compound	space group	theory	remark	result
MnFeAlB$_{2}$	Amm2, No. 38	DFT (r2SCAN)	-	44 component of the elastic stiffness tensor in Voigt notation 152 GPa; 55 component of the elastic stiffness tensor in Voigt notation 145 GPa; 66 component of the elastic stiffness tensor in Voigt notation 184 GPa
BaGaN	Pmma, No. 51	r2SCAN+rVV10	-	44 component of the elastic stiffness tensor in Voigt notation 15.0 GPa; 55 component of the elastic stiffness tensor in Voigt notation 27.3 GPa; 66 component of the elastic stiffness tensor in Voigt notation 28.9 GPa
Cs$_{2}$BaOsO$_{6}$	Fm-3m, No. 225	DFT (r2SCAN)	-	11 component of the elastic stiffness tensor in Voigt notation 136 GPa; 12 component of the elastic stiffness tensor in Voigt notation 37.3 GPa; 44 component of the elastic stiffness tensor in Voigt notation 23.8 GPa
Ba$_{2}$Mg$_{3}$Pd$_{2}$	C2/m, No. 12	DFT (r2SCAN)	-	44 component of the elastic stiffness tensor in Voigt notation 25.0 GPa; 55 component of the elastic stiffness tensor in Voigt notation 17.5 GPa; 66 component of the elastic stiffness tensor in Voigt notation 19.4 GPa; 15 component of the elastic stiffness tensor in Voigt notation -0.9 GPa; 25 component of the elastic stiffness tensor in Voigt notation 0.2 GPa; 35 component of the elastic stiffness tensor in Voigt notation 4.0 GPa
PdRhTe$_{4}$	P2/m, No. 10	r2SCAN+rVV10	-	46 component of the elastic stiffness tensor in Voigt notation -4.9 GPa
CuSbS$_{2}$	Pnma, No. 62	r2SCAN+rVV10	elastically unstable	44 component of the elastic stiffness tensor in Voigt notation 24.1 GPa; 55 component of the elastic stiffness tensor in Voigt notation 11.9 GPa; 66 component of the elastic stiffness tensor in Voigt notation -4.4 GPa
Ga5Sn	Cmmm	DFT (r2SCAN)	-	44 component of the elastic stiffness tensor in Voigt notation 20.9 GPa; 55 component of the elastic stiffness tensor in Voigt notation 2.6 GPa; 66 component of the elastic stiffness tensor in Voigt notation -0.4 GPa
Ca$_{2}$MgTeO$_{6}$	P2$_{1}$/c, No. 14	DFT (r2SCAN)	-	44 component of the elastic stiffness tensor in Voigt notation 104 GPa; 55 component of the elastic stiffness tensor in Voigt notation 87.8 GPa; 66 component of the elastic stiffness tensor in Voigt notation 71.0 GPa; 15 component of the elastic stiffness tensor in Voigt notation 3.2 GPa; 25 component of the elastic stiffness tensor in Voigt notation -2.9 GPa; 35 component of the elastic stiffness tensor in Voigt notation 4.1 GPa
ScZrRu$_{2}$	P4/mmm, No. 123	DFT (r2SCAN)	-	11 component of the elastic stiffness tensor in Voigt notation 336 GPa; 12 component of the elastic stiffness tensor in Voigt notation 96.1 GPa; 13 component of the elastic stiffness tensor in Voigt notation 92.9 GPa; 33 component of the elastic stiffness tensor in Voigt notation 324 GPa; 44 component of the elastic stiffness tensor in Voigt notation 62.7 GPa; 66 component of the elastic stiffness tensor in Voigt notation 68.5 GPa
La2Ni4Ga5	Fmmm	DFT (r2SCAN)	-	11 component of the elastic stiffness tensor in Voigt notation 168 GPa; 12 component of the elastic stiffness tensor in Voigt notation 70.8 GPa; 13 component of the elastic stiffness tensor in Voigt notation 87.0 GPa; 22 component of the elastic stiffness tensor in Voigt notation 142 GPa; 23 component of the elastic stiffness tensor in Voigt notation 83.1 GPa; 33 component of the elastic stiffness tensor in Voigt notation 168 GPa
Hf$_{5}$TaC$_{6}$	C2/m, No. 12	DFT (r2SCAN)	-	46 component of the elastic stiffness tensor in Voigt notation 10.5 GPa
UB4O8	C2/c	r2SCAN+U	-	44 component of the elastic stiffness tensor in Voigt notation 119 GPa; 55 component of the elastic stiffness tensor in Voigt notation 148 GPa; 66 component of the elastic stiffness tensor in Voigt notation 110 GPa; 15 component of the elastic stiffness tensor in Voigt notation 6.3 GPa; 25 component of the elastic stiffness tensor in Voigt notation -3.2 GPa; 35 component of the elastic stiffness tensor in Voigt notation 11.0 GPa
C$_{22}$H$_{32}$NiO$_{4}$P$_{2}$S$_{4}$	P-1, No. 2	r2SCAN+rVV10	-	45 component of the elastic stiffness tensor in Voigt notation -0.6 GPa; 46 component of the elastic stiffness tensor in Voigt notation 1.7 GPa; 56 component of the elastic stiffness tensor in Voigt notation -3.6 GPa
LaPd2In2	P21/m	DFT (r2SCAN)	-	46 component of the elastic stiffness tensor in Voigt notation -9.2 GPa
Ni$_{2}$HfGe	Cmcm, No. 63	DFT (r2SCAN)	-	44 component of the elastic stiffness tensor in Voigt notation 80.0 GPa; 55 component of the elastic stiffness tensor in Voigt notation 103 GPa; 66 component of the elastic stiffness tensor in Voigt notation 78.6 GPa
Ba$_{3}$P$_{3}$N$_{7}$	P2/c, No. 13	DFT (r2SCAN)	-	46 component of the elastic stiffness tensor in Voigt notation -8.9 GPa